Calculated properties

According to HSE06 hybrid DFT, S substituting for O (5-fold site) in Fr2TlTaO4 (space group Imm2) (6.25% S) has a lattice constant a of 6.575 Å, a lattice constant b of 9.337 Å, a lattice constant c of 7.256 Å, a mean distance from the doped site to its nearest neighbour of 2.340 Å and a change in volume per atom of 4.806 %.
According to r2SCAN meta-GGA, Ti4MnRh3 intermetallic (space group P4/mmm) has a lattice constant a of 2.994 Å, a lattice constant c of 12.71 Å, a density of 8.088 g/cm³, a mean distance to the nearest neighbour of 2.628 Å and a shortest distance between two atoms of 2.552 Å.
According to r2SCAN meta-GGA, PtPd3In4 intermetallic (space group R3) has a lattice constant a of 7.414 Å and a lattice constant c of 9.018 Å.
According to DFT (PBEsol), a Pd_{Co} center in CoNiCu2 intermetallic (space group P3m1) (25% Pd) has a lattice constant a of 2.501 Å, a lattice constant c of 8.241 Å, a mean distance from the doped site to its 12 nearest neighbours of 2.521 Å and a change in volume per atom of 2.860 %.
According to HSE06 hybrid DFT, RbBrF (space group I4/mmm) has a lattice constant a of 4.088 Å, a lattice constant c of 19.83 Å, a density of 3.696 g/cm³, a mean distance to the nearest neighbour of 2.542 Å and a mean distance from Rb to its 5 nearest neighbours of 2.874 Å.
According to r2SCAN meta-GGA, HgZn3S4 (mercury zinc sulfide) (space group Pm) has a lattice constant a of 6.756 Å, a lattice constant b of 3.878 Å and a lattice constant c of 12.85 Å.
At the r2SCAN meta-GGA level, an In_{Al} center in MoCuAl2 intermetallic (space group P4/mmm) (6.25% In) shows a lattice constant a of 4.018 Å, a lattice constant c of 3.511 Å, a mean distance from the doped site to its 12 nearest neighbours of 2.779 Å and a change in volume per atom of 1.529 %.
According to r2SCAN meta-GGA, a Bi_{As} center (site 3 of 4) in InGa5N2As4 (space group Pm) (1 in 8) has a lattice constant a of 6.707 Å, a lattice constant b of 3.781 Å, a lattice constant c of 9.404 Å, a mean distance from the doped site to its 4 nearest neighbours of 2.642 Å and a change in volume per atom of 3.147 %.
According to HSE06 hybrid DFT, potassium trifluorostannate(II) (KSnF3) (space group R-3) has a lattice constant a of 6.752 Å, a lattice constant c of 15.56 Å, a density of 3.483 g/cm³, a mean distance to the nearest neighbour of 2.201 Å and a shortest distance between two atoms of 2.084 Å.
According to r2SCAN meta-GGA, CoPt3 (space group R-3m) has a lattice constant a of 2.728 Å, a lattice constant c of 26.86 Å, a density of 18.53 g/cm³, a mean distance to the nearest neighbour of 2.633 Å and a shortest distance between two atoms of 2.601 Å.
At the r2SCAN meta-GGA level, a B_{C} center in CsC2O2 (space group C2/m) (1 in 16) shows a lattice constant a of 11.12 Å, a lattice constant b of 7.014 Å, a lattice constant c of 4.865 Å, a mean distance from the doped site to its nearest neighbour of 1.282 Å and a change in volume per atom of 0.543 %.
According to r2SCAN meta-GGA, a Pb_{Sn} center in zeta-Cu10Sn3 (space group P63/m) (1 in 6) has a lattice constant a of 7.307 Å, a lattice constant c of 7.902 Å, a mean distance from the doped site to its 13 nearest neighbours of 2.827 Å and a change in volume per atom of 1.127 %.
At the r2SCAN meta-GGA level, a S_{Sb} center (site 3 of 3) in In6AsSb5 (space group P-1) (1 in 10) shows a lattice constant a of 4.200 Å, a lattice constant b of 7.278 Å, a lattice constant c of 11.38 Å, a mean distance from the doped site to its 6 nearest neighbours of 2.896 Å and a change in volume per atom of -1.762 %.
According to DFT (PBEsol), Ta2W2C3Si (space group C2/m) has a lattice constant a of 11.29 Å, a lattice constant b of 3.070 Å, a lattice constant c of 5.643 Å, a density of 13.59 g/cm³, a mean distance to the nearest neighbour of 2.206 Å and a β of the conventional cell of 97.48 °.
At the r2SCAN meta-GGA level, a Mg_{Cu} center in Cu2SnTe3 (copper tin telluride) (space group Cm) (1 in 10) shows a lattice constant a of 7.546 Å, a lattice constant b of 13.05 Å, a lattice constant c of 4.447 Å, a mean distance from the doped site to its 4 nearest neighbours of 2.793 Å and a change in volume per atom of 2.693 %.
At the DFT (PBEsol) level, Ba2CoN2 (barium cobalt nitride) (space group C2/m) shows a lattice constant a of 11.58 Å, a lattice constant b of 5.597 Å, a lattice constant c of 7.599 Å, a density of 6.184 g/cm³, a mean distance to the nearest neighbour of 2.131 Å and a β of the conventional cell of 128.0 °.